Computed values

[rev-vdW-DF2] SiF₃(ads) → SiF₂(ads) + F(ads) on C54-TiSi₂(131) (Si/Ti termination, a < b < c) (remark: not checked against measurements): reaction energy (each species adsorbed separately) = -0.44 eV
[RPBE//rev-vdW-DF2] reaction Ti(N(CH3)2)2(NH2)* → Ti(N(CH3)2)2(NH)* + H* on N/Ti-terminated TiN(100) (remark: this method puts whole depositions too far uphill): reaction energy (each species adsorbed separately) = 0.18 eV
[optB88-vdW//rev-vdW-DF2] the reaction Al(Me-amd)Cl* → Al(Me-amd)* + Cl* on Al/Ir-terminated IrAl(110), Me-amd: N,N'-dimethylacetamidinate (remark: this method puts whole depositions too far uphill): reaction energy (each species adsorbed separately) = 0.30 eV
[RPBE//rev-vdW-DF2] SiHI₃* → SiI₃* + H* on Ru/Si-terminated RuSi(110) with the CsCl structure (remark: not checked against measurements): reaction energy (each species adsorbed separately) = -1.39 eV
[rev-vdW-DF2 on r2SCAN+rVV10 geometries] Ta₂O₅ in non-crystalline form, reaction Ta-O + H2 → Ta-H + H-O of one molecule with one Ta-O bond, breaking one 1.92 Å bond, chosen for its low saddle-point energy, between an attacked Ta with 5 O ligands and a leaving O linking 2 Ta at an angle of 132° (remark: the same calculation in r2SCAN+rVV10 missed its lab check on reaction energies; a learned potential made the glass; the search is unsure in glasses with a metal; reducing the cations instead may be far more favourable; the attacked bond doesn't fully break): reaction energy (from the free gas and the empty glass, negative if favourable) = 0.65 eV
[rev-vdW-DF2] AlH₂F* dissociation to AlHF* + H* at the (111) surface of rhodium (remark: this method puts whole depositions too far uphill; a bond is so stretched that an adsorbate may be little more than its pieces): reaction energy (each species adsorbed separately) = -0.07 eV
[RPBE//rev-vdW-DF2] reaction Ta(N(CH3)2)5(NH2)* → Ta(N(CH3)2)5* + NH2* on N-terminated ε-TaN(10-11) (remark: this method puts whole depositions too far uphill): reaction energy (each species adsorbed separately) = -1.48 eV
[optB88-vdW//rev-vdW-DF2] reaction CH4* → CH3* + H* on Al-terminated θ-CuAl2(001) precovered with 4.1 CH3 per nm², surface cell area 1.46 nm² (remark: not checked against measurements; the surface itself rearranges): reaction energy (each species adsorbed separately) = 0.14 eV
[optB88-vdW//rev-vdW-DF2] cleavage of hydrogen from surface-bound CH₂NHC, with CH₂NC and H both staying adsorbed, on CoSi₂(111) terminated by silicon (remark: not checked against measurements): reaction energy (each species adsorbed separately) = 0.37 eV
[r2SCAN+rVV10] bare W(110), reaction [CH3O3S]* + HfCl4 → Cl* + [CH3O3S]HfCl3* at a full inhibitor layer of methanesulfonic acid (bound by MeSO3H → CH3SO3* + ½ H2; 6.1 per nm²), 1.48 nm² cell (remark: not checked against measurements; a product has no bond to the surface, and might desorb): reaction energy (from the separated reactants to the adsorbed products) = -0.23 eV
[RPBE//rev-vdW-DF2] C6* chain formation from the C6* ring on silicon-terminated TaSi₂(101̄2), chain-C6: a chain of bare carbon atoms, ring-C6: a ring of bare carbon atoms (remark: not checked against measurements; the surface itself rearranges): reaction energy (each species adsorbed separately) = -0.96 eV
[optB88-vdW//rev-vdW-DF2] the reaction cyclo[C(CH2CH3)(O)CHCHCHCHCH]* + O* → cyclo[C(CH2CH3)(O)CCHCHCHCH]* + OH* on Mo(321) (remark: not checked against measurements): reaction energy (each species adsorbed separately) = 0.52 eV